{"formula": "Ta4Mo3WN4", "sg": "No. 107", "xc": "WC", "remark": "doubtful: it includes the strain energy of another functional's geometry", "energy of mixing from TaMoN and TaWN in the P4/nmm structure [meV/atom]": -0.935}